Simulation summary

At the r²SCAN with HSE06's shift level, amorphous Si40As24Se36 (remark: a learned potential made the glass; this method failed a lab check: Tauc gap, between like materials) shows a theoretical Tauc optical gap of 1.738 eV.
At the r²SCAN with HSE06's shift level, non-crystalline Hf₀.₃₉La₀.₂₆Al₀.₂₄Ta₀.₁₁O₁.₈₁ (remark: a learned potential made the glass) shows a theoretical Tauc optical gap of 5.238 eV and a refractive index (633 nm) of 1.995.
According to r²SCAN with HSE06's shift, non-crystalline Al₀.₆₂Ca₀.₃₈O₁.₃₁ (remark: a learned potential made the glass) has a theoretical Tauc optical gap of 5.355 eV and a refractive index (633 nm) of 1.692.
At the r²SCAN with HSE06's shift level, non-crystalline Te₀.₃₉As₀.₃₈Sb₀.₂₃ (remark: a learned potential made the glass; this method failed a lab check: Tauc gap, between like materials) shows a theoretical Tauc optical gap of 0.650 eV.
According to r²SCAN with HSE06's shift, non-crystalline Hf₀.₇₁Ta₀.₁₂Al₀.₁Zr₀.₀₇O₂.₀₁ (remark: a learned potential made the glass) has a theoretical Tauc optical gap of 5.075 eV and a refractive index (633 nm) of 2.077.
At the r²SCAN with HSE06's shift level, amorphous Zr67Sc21Hf12 oxynitride with 49% N (remark: a learned potential made the glass) shows a theoretical Tauc optical gap of 2.974 eV and a refractive index (633 nm) of 2.572.
At the r²SCAN with HSE06's shift level, non-crystalline silicon aluminum barium yttrium oxynitride (Si₀.₆₂Al₀.₁₉Ba₀.₁Y₀.₀₉O₀.₇₅₅N₀.₆₇) (remark: a learned potential made the glass) shows a theoretical Tauc optical gap of 5.004 eV and a refractive index (633 nm) of 1.831.
According to r²SCAN with HSE06's shift, amorphous La90Al10 oxynitride with 20% N (remark: a learned potential made the glass) has a theoretical Tauc optical gap of 3.321 eV and a refractive index (633 nm) of 2.210.
According to r²SCAN with HSE06's shift, amorphous Ge5Se81S14 (remark: a learned potential made the glass; this method failed a lab check: Tauc gap, between like materials) has a theoretical Tauc optical gap of 1.555 eV.
According to r²SCAN with HSE06's shift, amorphous Y50Ta34Al16 oxide (remark: a learned potential made the glass) has a theoretical Tauc optical gap of 5.062 eV and a refractive index (633 nm) of 2.009.
At the r²SCAN with HSE06's shift level, non-crystalline Se₀.₄₇Sb₀.₃₈As₀.₁₅ (remark: a learned potential made the glass; this method failed a lab check: Tauc gap, between like materials) shows a theoretical Tauc optical gap of 1.099 eV.
According to r²SCAN with HSE06's shift, non-crystalline Hf₀.₆₅Y₀.₂₇Sc₀.₀₈O₁.₈₂ (remark: a learned potential made the glass) has a theoretical Tauc optical gap of 5.527 eV and a refractive index (633 nm) of 2.078.